Calculated properties

compound; symmetry; functional; remark; result
ordered Hf0.5Ti0.5C; #123; PET-OMAD-S (machine-learned potential); without LO-TO splitting; top optical phonon 646 cm-1
CoAg; #187; DFT (PBEsol); doubtful: it includes the strain energy of another functional's geometry; energy of formation 0.48 eV/atom